First-principles data

Crystal	Space group	Case	Functional	Formation energy from the elements [eV per atom]	experiment
LiAsP2O7	P1	ISPIN = 1	DFT-r2SCAN	-2.1	-
SrAg2Se2	P-3m1	-	r²SCAN+rVV10	-1.0	-
SnYSbO6	P321	-	DFT-HSE06	-2.2	-
CuCaSbAs	P4/nmm	-	DFT-PBEsol	-0.6	-
InBiPbS3	P3m1	-	r²SCAN+rVV10	-0.5	-
SbB4As3O16	P-4	-	r²SCAN+rVV10	-1.8	-
theta-Al2Cu	I4/mcm	-	DFT-r2SCAN	-0.2	formation enthalpy -0.141 eV/atom (298 K)
In2NiMg2Ca	Cmcm	-	DFT-r2SCAN	-0.3	-
La2Mg3P4	P63/mmc	-	DFT-r2SCAN	-1.3	-
TaScN2	R-3m	-	DFT-r2SCAN	-1.7	-
Sc3Ti2Si3	P63/mcm	-	DFT-r2SCAN	-0.8	-
GaInPS	P-3m1	-	r²SCAN+rVV10	-0.5	-
Pb2SbCl	P6_3/mmc	-	r²SCAN+rVV10	-0.6	-
VAs	P6_3/mmc	-	r²SCAN+rVV10	-0.7	-
InLi7	Fm-3m	-	DFT-r2SCAN	-0.1	-
LuCaC4	C2/m	-	DFT-r2SCAN	-0.2	-
CaSO4	P6_222	-	DFT-r2SCAN	-2.4	formation enthalpy -1423.7 kJ/mol (soluble α, 298.15 K)
BiHgNa	F-43m	-	DFT-r2SCAN	-0.3	-
SnCuLu	P6_3mc	-	DFT-PBEsol	-0.6	-
Pb2TlMgY2	Immm	-	DFT-r2SCAN	-0.5	-
LiBa4Ta3O12	R3m	-	DFT-r2SCAN	-3.2	-
InNi2Ti2	P4/mbm	-	r²SCAN+rVV10	-0.4	-
Zr3Te4	P-3m1	-	r²SCAN+D4	-1.0	-
aragonite-type SrCO3	-	-	DFT-r2SCAN	-2.5	formation enthalpy -1220.1 kJ/mol (298 K)